| formula | theory | d_Te-Br (central atom-ligand bond) [Å] | IAO partial charge of the central Te atom [e] | QTAIM charge on the central Te [e] |
|---|---|---|---|---|
| gaseous TeBr2 | PBE0-D3(BJ) | 2.474 | 0.43 | 0.67 |